Calculated properties

| compound | symmetry | case | method | remark | result |
|---|---|---|---|---|---|
| SiCl₄ (solid) | - | molecular solid, space group: P21/c, formula units per primitive cell: 4, packing: hypothetical, from the Ge analog | rev-vdW-DF2 | this method missed its lab check on differences between like compounds | zero-point energy difference (gas − solid) -1.7 kJ mol⁻¹ |
| monoclinic HfO₂ | - | complex of a H interstitial and a substitutional Sc impurity at the Hf site, charge 0, C1 symmetry, atom: the defect's H, with 1 O and 1 Sc as neighbours | r²SCAN | - | largest wavenumber from the one-atom partial Hessian (rest of the lattice frozen) 3254 1/cm; Einstein wavenumber along the intermediate principal axis (all other atoms fixed) 931 1/cm; ν̃_E (softest axis, all other atoms fixed) 824 1/cm |
| 3C-SiC (F-43m) with Ga on 0.926% of the C sites (4.5×10²⁰ cm⁻³) | - | periodic array of neutral dopants, at the undoped r2SCAN lattice, no spin-orbit coupling | TASK on r2SCAN geometries | not checked against measurements; one dopant per cell can't show mixed charge states | host-band free-carrier count per dopant 0.00 |
| oxygen vacancy in low-density amorphous InGaZnO₄ (5.24 g/cm³) | - | sample #4, 168 atoms | r2SCAN + transition-state theory | a learned potential made the glass; not checked against measurements | Ea of defect diffusion in charge state +2, 100–400 °C 1.50 eV; log10 D0 (cm²/s), q = +2, 100–400 °C -3.2 |
| diamond cubic Si | Fd-3m, #227 | Ge interstitial, most stable configuration on the diffusion path | r²SCAN | a rival form or path lies close; this method missed its lab check | relaxation volume in charge state 0 15.1 Å3 |
| α-cristobalite SiO₂(101) with a single-silanol density of 4.9 × 10^14 cm⁻² | - | etch step (*NH)(*O)2SiF + HF(g) + HF(g) → (*O)2SiF2···*NH2 + HF(g) (HF adding across the Si-N back bond, with a second HF as the proton's relay; NH in place of one of the site's O neighbours), 1.63 nm² surface cell | transition-state theory on ωB97M-V//r2SCAN+rVV10 with a CCSD(T) cluster correction | r2SCAN+rVV10 missed its lab check on barriers; the products lie above the transition state | lg(k/s⁻¹) at 25 °C, reactant already adsorbed 0.4; lg(k/s⁻¹) at 250 °C, reactant already adsorbed 5.3; lg(k/s⁻¹) at 600 °C, reactant already adsorbed 7.8 |
| *Si₂H₆ + *Br → *SiH₃SiH₂ + *HBr on Mo(111) | - | - | optB88-vdW//rev-vdW-DF2 | not checked against measurements | reaction energy at infinite separation of the adsorbed species 1.05 eV |
| O vacancy holding two H in amorphous Ga-Zn oxide (Ga:Zn = 1:5) | - | mean of the values at the individual sites | r²SCAN | a learned potential made the glass; not checked against measurements; the RPA puts such levels lower in energy | (+2/0) CTL below the CBM -0.26 eV; CTL (+2/0) depth from the CBM, including any downhill hop at each charge -0.23 eV |
| clean Si0.5Ge0.5(001)-2×1 | - | band of the bend of SiH bonded to two Ge and Si (2 modes per cell) at the reacting site after the step GeH4(g) → GeH3* + H* (at the two atoms of one dimer (bare Si and bare Si)), 2.5 nm² cell | GGA-PBEsol | not checked against measurements; the product may have lower forms | infrared band strength per cell for out-of-plane polarisation 0.3 km/mol |
| a-In-Zn-O (cation ratio In:Zn = 1:1) | - | O atom (neighbours In at 2.07 Å (which has 5 O), Zn at 2.12 Å (4 O), In at 2.21 Å (6 O), In at 2.55 Å (5 O); 2.93 Å from the defect) at an O vacancy (charge +2; the missing O was bonded to 3 In; nearest metals In at 1.9 Å, In at 2.1 Å, In at 2.6 Å, Zn at 2.9 Å and Zn at 3.3 Å), broadening = 1 eV, energy calibrated to expt. ZnO peak | r2SCAN with half a core hole | not checked against measurements; a learned potential made the glass | O K-edge σ_abs at peak 1 of 2 1.04 Mb; O K-edge XANES peak height (absolute cross section, 2nd of 2 peaks) 1.26 Mb |
| wurtzite-type AlN with magnesium substituted on 25% and tantalum on 12.5% of the cation sites | - | (0001) epitaxial film, -1% biaxial strain, alloy modeled by one Al₃₀Mg₁₂Ta₆N₄₈ SQS | r²SCAN | the same calculation in r2SCAN+rVV10 missed its lab check | basal-plane high-frequency permittivity ε∞,11, 3 ∥ c 4.72; high-frequency dielectric constant parallel to the c axis 5.06 |
| isolated Mg atom on defective free-standing ML 1T-HfS₂ (one V_S, upper S sublayer) | - | - | r2SCAN+rVV10 | not checked against measurements; may not be converged; assumes that the spin changes freely | through-sheet diffusion barrier from above, starting at the landing site 3.22 eV; energy barrier for penetration through the sheet from below, measured from the landing site 2.39 eV |
| Al(100) substrate with a pseudomorphic Mo coating | - | 2 monolayers | r2SCAN+rVV10 | - | WF 4.39 eV; shortest distance between the first layer and substrate Al atoms 2.78 Å; magnitude of the Hirshfeld spin moment per top-layer atom 0.00 μ_B; d-band center (εd) of the topmost layer relative to EF -0.22 eV |
| Si2ON2 | Cmc21 | B on N's site | r2SCAN with HSE06 band edges | a further charge may be stable; a charge may not be stable; the carriers may be the host's own | most positive stable charge state 4 e |
| *CHCHCHCCCHO + *O → *CHCHCHCCCO + *OH on Ru(10-11) | - | - | harmonic transition-state theory on r2SCAN+rVV10//rev-vdW-DF2 | the same calculation in rev-vdW-DF2 missed its lab check on barriers | log10(kf/s⁻¹) at 200 °C, per site at unit coverages -6.3; log10(kf/s⁻¹) at 300 °C, per site at unit coverages -2.9; log10(kf/s⁻¹) at 400 °C, per site at unit coverages -0.5; log10 of the site-normalized backward rate constant in s⁻¹ at unit coverages, 300 °C 1.2 |
| a-In-Ga-O (cation ratio In:Ga = 3:1) | - | Ga atom (bonded to 4 O; 1.90 Å from the defect) at an O vacancy (charge 0; the missing O was bonded to 1 In and 2 Ga; nearest metals Ga at 1.6 Å, Ga at 1.9 Å, In at 2.0 Å, Ga at 3.2 Å and In at 3.2 Å) | LAK on r2SCAN geometries | such values missed their lab check; a learned potential made the glass | ⁷¹Ga quadrupole coupling C_Q (eQV_zz/h) -27.8 MHz |
| (0001) face of beta-Si₃N₄ carrying 6.0 NH₂ sites and 6.0 NH sites per nm² | - | band of the symmetric C-H stretch of CH3 bonded to O (3 modes per cell) at the reacting site after the step N-H* + Hf(OMe)4 → N-Hf(OMe)3* + MeOH, cell area 1.5 nm² | rev-vdW-DF2 | the product may have lower forms | mean bond distance of the stretching bonds 1.110 Å |
| Mo at the fcc Rh Σ5 (210)[001] symmetric tilt GB | - | areal solute density 1/0.81 nm⁻² | GGA-PBEsol | the same calculation in r2SCAN missed its lab check | E_seg,min (from a bulk Rh substitutional site, negative if bound) -0.05 eV |
| wurtzite GaN | P6₃mc, #186 | substitutional Si impurity at the N site, M_tot = 1 μ_B at q = 0, M_tot = 0 μ_B at q = -1 | DD-r2SCAN + one-dimensional multiphonon theory with HSE06 coupling | other routes probably dominate; such values missed their lab check badly, and real capture can be far faster | electron-capture cross section of the 0 charge state at room temperature, direct multiphonon process 1.3e-23 cm² |
| In–N bond rupture by aqueous OH⁻ attack on the [In(OH)₃–NH₂]⁻ cluster used to model InN in alkali | - | hydrolytic pathway, 1 M etchant, 3 added explicit waters | ωB97M-V/SMD//B3LYP-D4 | this method missed its lab check; continuum solvation is poor at so high a charge; the metal has fewer neighbors than in many solids, so may react far more easily than its film; the metal may hold too few waters; ωB97M-V's barriers on metals are below measured ones | activation free energy at 25 °C (largest rise from the reactants or any earlier minimum) 22.1 kJ mol⁻¹; log10 of the Eyring rate constant per bond (s⁻¹) at 25 °C and 1 M etchant 8.9 |
| HfZrO4 | Cmmm | interstitial H | DD-RSH-CAM | - | nearest-neighbour H–O distance, charge state +1 0.96 Å; nearest-neighbour H–Hf distance, charge state -1 1.93 Å |